Computed values

crystal  symmetry  theory  result
NbSeTi  P4/nmm, tetragonal  r2SCAN+rVV10  dNN(Ti–Se) 2.60 Å; dNN(Nb–Se) 2.76 Å
CoFe2Pt5  Pbam, orthorhombic  r2SCAN meta-GGA  dNN(Fe–Pt) 2.63 Å; dNN(Co–Pt) 2.66 Å
Cl6Hg2LiRb  R-3, rhombohedral  r2SCAN+rVV10  dNN(Li–Cl) 2.58 Å; dNN(Hg–Cl) 2.64 Å; dNN(Rb–Cl) 3.28 Å
CaEuGe2Zn2  P-3m1, trigonal  r2SCAN meta-GGA  dNN(Zn–Ge) 2.47 Å; dNN(Ca–Ge) 3.23 Å; dNN(Eu–Zn) 3.26 Å
Ti2FeGa3  P63/mmc  r2SCAN meta-GGA  shortest Ga–Ga bond length 2.48 Å; dNN(Fe–Ga) 2.49 Å; dNN(Ti–Ga) 2.86 Å
MgNi4CoO8  P-1  r2SCAN+U  dNN(Co–O) 1.86 Å; dNN(Ni–O) 1.87 Å; dNN(Mg–O) 2.07 Å
Ac2GeMgO6  P4/mmm, tetragonal  r2SCAN meta-GGA  dNN(Ge–O) 1.86 Å; dNN(Mg–O) 1.99 Å; dNN(Ac–O) 2.78 Å
C13H17ClN2O3S  P-1, triclinic  r2SCAN+rVV10  dNN(C–Cl) 1.82 Å
CsH  Pm-3m, cubic  r2SCAN+rVV10  dNN(Cs–H) 3.26 Å
MoRh9Sc2  P4/mmm, tetragonal  r2SCAN meta-GGA  dNN(Mo–Rh) 2.67 Å; shortest Rh–Rh bond length 2.67 Å; dNN(Sc–Rh) 2.73 Å
Ba3BiFe2O9  P-3m1, trigonal  r2SCAN+U  dNN(Fe–O) 1.99 Å; dNN(Bi–O) 2.11 Å; dNN(Ba–O) 2.84 Å
AuGaHf6  Pm-3, cubic  r2SCAN meta-GGA  shortest Hf–Hf bond length 2.70 Å; dNN(Hf–Au) 3.03 Å; dNN(Hf–Ga) 3.04 Å
IrNi2Pt3  Cmmm, orthorhombic  r2SCAN meta-GGA  dNN(Ni–Pt) 2.61 Å; dNN(Ni–Ir) 2.71 Å
Ag4Sc5Ti  P4/mmm, tetragonal  r2SCAN meta-GGA  dNN(Sc–Ag) 2.94 Å; dNN(Sc–Ti) 3.05 Å
BaNpS6U  P-31c, trigonal  r2SCAN+rVV10  dNN(U–S) 2.55 Å; dNN(Np–S) 2.67 Å; dNN(Ba–S) 3.16 Å
CsGdZnTeSe2  Cmcm  r2SCAN+rVV10  dNN(Zn–Se) 2.44 Å; dNN(Zn–Te) 2.71 Å; dNN(Gd–Se) 2.90 Å; dNN(Cs–Se) 3.64 Å
InLaP2Pd5  P4/mmm, tetragonal  r2SCAN meta-GGA  shortest P–P bond length 2.33 Å; dNN(Pd–P) 2.43 Å; dNN(Pd–In) 2.85 Å; shortest Pd–Pd bond length 2.85 Å; dNN(La–Pd) 3.18 Å
HfInO6Sr2  P21/c, monoclinic  r2SCAN meta-GGA  dNN(Hf–O) 2.07 Å; dNN(In–O) 2.14 Å; dNN(Sr–O) 2.52 Å
Al2Pt5Zn  Cmmm, orthorhombic  r2SCAN meta-GGA  dNN(Pt–Zn) 2.55 Å; dNN(Pt–Al) 2.66 Å
BrHg2IS  C2/m, monoclinic  r2SCAN+rVV10  dNN(Hg–S) 2.36 Å; dNN(Hg–Br) 2.48 Å; dNN(Hg–I) 2.77 Å
AgPdSe3  C2/m, monoclinic  r2SCAN meta-GGA  shortest Se–Se bond length 2.47 Å; dNN(Pd–Se) 2.52 Å; dNN(Ag–Se) 2.66 Å
ZrFe4Au  F-43m  r2SCAN meta-GGA  shortest Fe–Fe bond length 2.45 Å; dNN(Fe–Au) 2.89 Å; dNN(Zr–Fe) 2.89 Å
Tb2Co3Ga9  Cmcm  r2SCAN meta-GGA  dNN(Co–Ga) 2.48 Å; dNN(Tb–Ga) 2.95 Å
Ba4OF6  P63mc  r2SCAN meta-GGA  dNN(Ba–O) 2.40 Å; dNN(Ba–F) 2.65 Å
GaGe3Te4Y8  R-3m, rhombohedral  r2SCAN+rVV10  dNN(Y–Ge) 2.89 Å; dNN(Y–Ga) 2.92 Å; dNN(Y–Te) 3.12 Å
F6LiMgW  P-31c, trigonal  r2SCAN+U  dNN(Mg–F) 1.99 Å; dNN(W–F) 2.08 Å; dNN(Li–F) 2.12 Å
Co2Ga3Hf3Ir  P-62m, hexagonal  r2SCAN meta-GGA  dNN(Co–Ga) 2.56 Å; dNN(Ir–Ga) 2.57 Å; dNN(Hf–Co) 2.71 Å
Ge2ZnZr  P4/nmm, tetragonal  r2SCAN meta-GGA  dNN(Zn–Ge) 2.62 Å; shortest Ge–Ge bond length 2.70 Å; dNN(Zr–Ge) 2.80 Å
BrO4ThV  C2/m, monoclinic  r2SCAN meta-GGA  dNN(V–O) 1.68 Å; dNN(Th–O) 2.31 Å; dNN(Th–Br) 3.03 Å
Mo2O8PuRb  P-3m1, trigonal  r2SCAN+U  dNN(Mo–O) 1.72 Å; dNN(Pu–O) 2.34 Å; dNN(Rb–O) 3.02 Å
S5Tl3  P-1, triclinic  r2SCAN+rVV10  shortest S–S bond length 2.05 Å; dNN(Tl–S) 3.01 Å
La3Ru2Zn4  C2/m, monoclinic  r2SCAN meta-GGA  shortest Zn–Zn bond length 2.49 Å; dNN(Ru–Zn) 2.54 Å; dNN(La–Ru) 2.96 Å